First-principles data

| crystal | space group | theory | magnetic anisotropy constant [MJ/m³] | magnetic anisotropy energy [meV per magnetic atom] |
|---|---|---|---|---|
| MgMn4Rh5 | P4/mmm | r2SCAN with spin–orbit coupling | -0.025 | -0.0055 |
| VPaCd2O6 | R3 | r2SCAN with spin–orbit coupling | -0.11 | -0.086 |
| NiCo2Nb2 | Immm | r2SCAN with spin–orbit coupling | 0.14 | 0.030 |
| Co3MnN4 | I-42m | r2SCAN with spin–orbit coupling | -1.28 | -0.16 |
| MgMn4P2 | Cmmm | r2SCAN with spin–orbit coupling | 0.015 | 0.0024 |
| ZnVLa2N | P4/mmm | r2SCAN with spin–orbit coupling | 0.33 | 0.22 |
| C6H20CuMnO16 | P-1 | r2SCAN with spin–orbit coupling | 0.015 | 0.017 |
| B33 CoZr | - | r2SCAN with spin–orbit coupling | 0.042 | 0.0086 |
| RhCo4Sc5 | P4/mmm | r2SCAN with spin–orbit coupling | -0.40 | -0.099 |
| VAlGa2O6 | C2/c | r2SCAN with spin–orbit coupling | 0.0051 | 0.0033 |
| CrVC | P3m1 | r2SCAN with spin–orbit coupling | 0.050 | 0.0096 |
| Fe2YGe2 | I4/mmm | r2SCAN with spin–orbit coupling | -0.74 | -0.19 |